Mo2N (I41/amd), +1% biaxial strain in the (001) plane | MACE-MPA-0 (machine-learned potential) | strain energy per atom: 3.760 meV/atom | mean biaxial stress (tension positive): 4.647 GPa
hexagonal B2NP (P-6m2, no. 187) | PBE+D3(BJ) | lattice parameter a: 2.911 angstrom | c: 6.605 angstrom | mass per unit volume: 2.281 g/cm³ | mean nearest-neighbour (NN) spacing: 1.681 angstrom
orthorhombic TiIrSi4 (Amm2, no. 38) | r²SCAN | formation energy: -0.2 eV atom⁻¹
rhombohedral ordered K0.5Li0.5TaO3 (R3, no. 146) | GGA-PBEsol | lowest q = 0 optical phonon frequency ν_opt (minus sign if imaginary): 82.16 1/cm | ε∞ (isotropic average): 3.448 | orientationally averaged refractive index in the long-wavelength limit: 1.857 | extraordinary minus ordinary refractive index: -0.395
orthorhombic La2TiCrO7 (Cmc2_1, no. 36) | PBE+U | maximum site-projected spin moment: 2.060 μ_B
KLuS2 (R-3m) | GGA-PBE | lowest q = 0 optical phonon frequency ν_opt (minus sign if imaginary): 93.87 1/cm
AlV (P-6m2) | GGA-PBE | density of states within about 0.2 eV of the Fermi energy: 0.690 states/eV per atom
As2S3 (C2/m) | PBE+D3(BJ) | calculated direct gap Eg,dir: 1.022 eV; vs experimental value: As2S3 (phase not stated): smallest direct gap 2.9 eV (single crystal, 10 K, strong direct-transition edge, optical absorption)